Computed values

crystal & symmetry & case & method & remark & result \\
\hline
ZnCd$_2$S$_2$Se & #146 & - & AM05 & - & calculated largest gap near E$_F$ 0.913 eV; calculated HOMO-LUMO gap 0.913 eV \\
(100) GeSiC$_2$ surface & #40 & t$_{film}$ = 5.3 Å & HSE06 & doubtful: it includes the strain energy of another functional's geometry & E$_{surf}$ 0.38 J m-2 \\
Cs2MoCl4Br2 & I4/mmm & Ba substituting for Cs, 1 in 8 & PBEsol & - & near-Fermi-level density of states (DOS, window half-width ≈ 0.4 eV) 0.409 states/eV per atom; electron spin polarization in an energy window around E$_F$ 99.88 %; net spin magnetic moment per cell 9 Bohr magnetons; maximum local spin moment 1.595 Bohr magnetons \\
scheelite-type CaMoO4 & I41/a & Te substituting for Ca, 1 in 8 & r²SCAN & - & substitution energy 9.40 eV \\